DFT results

Q: What does hybrid DFT (HSE06) give for Ba3SbAs in #14?
A: The computed Eg^dir is 1.20 eV, the bandgap calculated with spin–orbit coupling (SOC) is 1.10 eV and the computed direct band gap with SOC is 1.14 eV.